| formula | symmetry | method | result |
|---|---|---|---|
| rhombohedral CoAuSn6 | #148 | DFT (r2SCAN) | DOS near E_F (about ±0.2 eV) 0.504 states/eV per atom |
| orthorhombic Ba2Ni2Al | #71 | BEEF-vdW | DOS near E_F (about ±0.2 eV) 0.834 states/eV per atom |
| monoclinic CsCuAs | #12 | hybrid DFT (HSE06) | DOS near E_F (about ±0.2 eV) 0.275 states/eV per atom |
| rhombohedral MgLa2TaO6 | #148 | r²SCAN-L | DOS near E_F (about ±0.2 eV) 0.428 states/eV per atom |
| tetragonal Pd5CuAg4 | #123 | DFT (PBEsol) | DOS near E_F (about ±0.2 eV) 0.526 states/eV per atom |
| orthorhombic Ti5In | #65 | LDA+SOC | DOS near E_F (about ±0.2 eV) 1.362 states/eV per atom |
| tetragonal CsRbRuCl4Br2 | #119 | PBEsol+SOC | DOS near E_F (about ±0.2 eV) 0.637 states/eV per atom; maximum site-projected spin moment 1.363 μB; maximum on-site orbital magnetic moment (absolute value) 0.225 μB |
| Sc2Mg3Ge | Pm | MGGAC | DOS near E_F (about ±0.2 eV) 0.736 states/eV per atom |